First-principles data

tetragonal CoCu$_7$ (space group I4/mmm), neutral Cu vacancy (site 3 of 3), 32-atom cell
functional: DFT-PBEsol
mean outward displacement of first-shell atoms from the defect site: -0.028 Å
maximum host-atom displacement: 0.039 Å

tetragonal Y$_2$HfP$_3$ (space group I4/mmm), (110) face, 13.6 Å film
functional: rev-vdW-DF2
remark: doubtful: it includes the strain energy of another functional's geometry
γ$_{surf}$: 0.91 J m⁻²

monoclinic MnFeCo$_4$Ni$_8$ (space group Cm)
functional: MEAM (force field)
S-wave velocity of the polycrystalline material: 3.100 km s⁻¹
Θ$_D$ (elastic): 462.4 K

rhombohedral NiCu$_3$Al (space group R3m), (11$\bar{2}$0) face, 6.5 Å film
functional: SevenNet-l3i5 (machine-learned potential)
γ$_{surf}$: 1.65 J m⁻²

tetragonal CoPt$_2$ (space group I4/mmm), (110) face, 3.8 Å film
functional: HSE03
remark: doubtful: it includes the strain energy of another functional's geometry
γ$_{surf}$: 2.10 J m⁻²

C49-TiSi$_2$, Cd-for-Si substitution (12-fold site), 1 in 20
functional: DFT-r2SCAN
average DOS within approximately ±0.4 eV of the Fermi level: 0.279 states/eV per atom

rhombohedral La$_4$MgIn$_3$ (space group R$\bar{3}$m)
functional: vdW-DF-cx
average DOS within approximately ±0.4 eV of the Fermi level: 0.867 states/eV per atom

trigonal ordered Sn$_{0.25}$Ge$_{0.375}$Si$_{0.375}$ (space group P3m1), Al-for-Ge substitution (next to 3 Si and 1 Sn), under -1.5% of biaxial strain in the (0001) plane (on the ordered crystal's own axes), 16.7% Al
functional: AM05
calculated energy gap between occupied and unoccupied states: 0.000 eV